Calculated properties

cinnabar-type mercury telluride, temperature: 300, bands: hse06, carriers: holes, doping: 19
functional: strained cells' levels (r2SCAN, without spin-orbit coupling)
deformation potential constant for holes: 2.0 eV